Calculated properties

optB88-vdW//rev-vdW-DF2 predicts that scission of surface-bound CHCCC into surface-bound CHC and C2 on Mo(321) (remark: not checked against measurements) has a surface reaction energy ΔE, each adsorbate in its own cell of -0.83 eV.
HSE06 gives an iron-for-titanium substitution ($\mathrm{Fe_{Ti}}$) in rutile TiO$_{2}$ (charge +1, spin 3/2, about C2v symmetry, nucleus: O with 1 Fe at 1.85 Å and 2 Ti at 1.98 to 2.07 Å, 1.85 Å from the atom with the most spin, mean of 4 alike) (remark: this charge is never the stable one; the ground state is unsure) a l = 1 component of the spin population in the atom's PAW sphere of 0.019 electrons.
r2SCAN-D4//PBE0-D3(BJ) gives the gas-phase reaction Sn(hfac)2 → Sn(hfac) + hfac (hfac: hexafluoroacetylacetonato) (remark: not checked against measurements) a BDE_298 of 365.7 kJ/mol.
PBEsol on HSE06 geometries predicts that an antimony-for-nitrogen substitution ($\mathrm{Sb_{N}}$) in hexagonal GaN (net charge +2, spin quantum number 1, approx. C1 local symmetry) (remark: the ground state is unsure) has a N↑ − N↓ summed over all Ga atoms of 0.33 electrons, a N↑ − N↓ summed over all N atoms of 0.97 electrons and a N↑ − N↓ summed over all Sb atoms of 0.70 electrons.
LAK on r2SCAN geometries gives the 78 O atoms in amorphous Ga-Zn oxide (Ga:Zn = 1:5) (defect-free, quenched sample 2) (remark: such values missed their lab check; a learned potential made the glass) an average absolute nuclear quadrupole coupling constant C_Q of ¹⁷O across all sites of 2.89 MHz, an average absolute nuclear quadrupole coupling constant (C_Q) of ¹⁷O for the 23 sites with 3-fold metal coordination of 4.18 MHz and an average absolute nuclear quadrupole coupling constant (C_Q) of ¹⁷O for the 54 sites with 4-fold metal coordination of 2.37 MHz.
r2SCAN+rVV10//rev-vdW-DF2 predicts that cleavage of hydrogen from surface-bound CH$_{2}$CH, with CH$_{2}$C and H both staying adsorbed, on NbSi$_{2}$(10-12) terminated by silicon (remark: not checked against measurements) has a surface reaction energy ΔE, each adsorbate in its own cell of 0.00 eV.
LAK + defect scattering theory gives a silver-for-aluminum substitution ($\mathrm{Ag_{Al}}$) in RuAl [Pm-3m] (remark: not checked against measurements) a Δρ$_{0}$/c in the dilute limit of 7.13 μΩ cm per at.%.
CCSD(T)//ωB97X-D3(BJ) gives gaseous SnH2(SiH3) (name: dihydrido(silyl)tin) (remark: not checked against measurements) a VIE of 7.92 eV, an ionization energy (adiabatic) of 7.20 eV, an electron affinity (vertical) of 1.48 eV, an EA (adiabatic) of 2.18 eV and a vertical photodetachment energy of the anion of 2.72 eV.